## CaNiSb2 (space group P4/nmm), (100) surface, 4.3 Å film
PBEsol results
remark: doubtful
density of states N(E) averaged over approximately E$_F$ ± 0.2 eV: 0.570 states/eV per atom